Computed values

Calculations on a (0 0 1)-oriented Cu2CdSiSe3S surface [No. 8] with DD-RSH-CAM, as a correction to r²SCAN+rVV10 yield a DD-RSH-CAM ionization potential of 5.76 eV and a DD-RSH-CAM electron affinity of 3.40 eV.
Measurements on Cd3N2 (Ia-3) find a density of 7.67 g/cm³. Calculations on anti-bixbyite Cd3N2 (spin-unpolarized) with DFT (r2SCAN) yield a calculated density of 7.61 g/cm^3, an energy of cohesion of 2.13 eV per atom and a DOS at the Fermi level of 0.019 per eV per atom.
With r²SCAN+rVV10, we obtain for Cs4ZrTe4 [No. 15] an atomic volume of 50.4 Å³ per atom.
With G0W0@r²SCAN (with r²SCAN's spin-orbit coupling added), we obtain for Rb4In2S5 [No. 2] a computed spin-orbit-corrected G0W0 minimum direct gap of 3.99 eV and a computed difference between the direct and fundamental band gaps (G0W0+SOC) of 0.00 eV.
Calculations on the (102) surface of WRu3Si2 [P4/mmm] with DFT (r2SCAN) yield a γ_surf of 2.59 J/m^2.
Calculations on NbPd6Ag [No. 65] with DFT (r2SCAN) yield a bulk modulus B_0 of 185 GPa.
Calculations on Gd12Nb3AsO28 [C2/m] with DFT (r2SCAN) (remark: the magnetic order is undecided) yield a largest atomic magnetic moment of 6.87 Bohr magnetons, a volume magnetization μ_0M of 0.00 T and a lowest energy among non-FM spin configurations, referenced to FM of -3 meV per magnetic atom.
With r²SCAN+rVV10, we obtain for a (0 1 0)-oriented Sc5Sb4Se surface [No. 71] a work function of 3.93 eV.
Calculations on a (1 1 1)-oriented RhIn3 surface [No. 136] with RPBE yield a γ_surf of 0.55 J/m^2.
With DFT (r2SCAN), we obtain for a (1 0 0)-oriented Lu3Si4 surface [No. 71] a work function of 3.69 eV.
With DFT (r2SCAN), we obtain for F_i in Fe3Pd [No. 225] a relaxation volume of one F interstitial of 14.2 Å³ and a change in total magnetic moment of the cell on adding one F atom of -0.01 Bohr magnetons.
Calculations on the (1-10) surface of Na2HfSi2O7 [P-1] (atoms: as cut) with band alignment in G0W0 (on r²SCAN's bands) yield an ionization energy (G0W0) of 9.86 eV and an electron affinity from one-shot GW of 1.94 eV.